| crystal | case | theory | remark | computed mean energy of the lowest Se p level in the gap (above the valence band edge) [eV] | computed bottom of the lowest Se p level in the gap (above the valence band edge) [eV] | computed top of the lowest Se p level in the gap (above the valence band edge) [eV] | filling of the lowest Se p level in the gap [%] | share on Se of the lowest Se p level in the gap [%] |
|---|---|---|---|---|---|---|---|---|
| SnO2 (P42/mnm) with Se on 1.04% of the O sites (5.7×10²⁰ cm⁻³) | periodic array of neutral dopants, at the undoped r2SCAN lattice, site symmetry m, no spin-orbit coupling | TASK on r²SCAN geometries | not checked against measurements; another form is close in energy, and other methods may prefer it | 0.28 | 0.27 | 0.30 | 100 | 26 |